Simulation summary

r²SCAN gives ordered KBr₀.₅I₀.₅ [P4/mmm] a directionally averaged hole effective mass (harmonic mean) of 1.192 m0, a G_VRH of 7.42 GPa, an isotropic Young's modulus in the Voigt–Reuss–Hill (VRH) scheme of 18.90 GPa, an elastic stiffness coefficient c11 of 23.44 GPa and an elastic stiffness coefficient c12 of 14.22 GPa. r²SCAN gives InAlTe2 [I-42d] a directionally averaged hole effective mass (harmonic mean) of 0.530 m0.